orthorhombic PbBeSnTe3 in Imm2, no. 44 by MACE-MPA-0 (machine-learned potential) (remark: without LO-TO splitting) -> ω_max(Γ) 364 cm-1
rhombohedral Ni3C, (0001)-plane biaxial strain: -1.2% by DFT (r2SCAN) -> unit-cell parameter a 4.496 Å, c-axis lattice parameter 13.00 Å, ρ_calc 8.235 g/cc, avg. NN distance rNN 1.862 Å, shortest Ni nearest-neighbour distance 1.862 Å, maximum first-shell bond length around nickel 1.862 Å; vs measured: unstrained Ni3C (rhombohedral, R-3c): a = 4.553, c = 12.92 Å (hexagonal axes); unstrained Ni3C (trigonal, R-3c): density 7.957 g/cm³
cubic HfTiMoZn in F-43m, no. 216 by hybrid DFT (HSE06) -> calculated band gap 0.00 eV
orthorhombic Ca2MgTe2S in Immm, no. 71 by hybrid DFT (HSE06) -> calculated band gap 2.77 eV